CaMg2Pt2 (I4/mmm, No. 139)
functional: HSE
calculated electronic band gap: 0.00 eV

AgTl2AlF6 (Fm-3m, No. 225)
functional: HSE
calculated electronic band gap: 5.02 eV